Computed values

Formula	Symmetry	System	Theory	Result
(11-20)-oriented rhombohedral ordered In0.5GaAl0.5O3 surface	R-3, #148	thickness t = 10.3 Å	DFT-PBEsol	electron affinity 5.21 eV
tetragonal ordered Zr0.5Ti0.5Fe	P4/mmm, #123	Mg substituting for Ti (Mg_Ti), 1-in-8 replacement	MACE-MPA-0 (machine-learned potential)	substitution energy 1.62 eV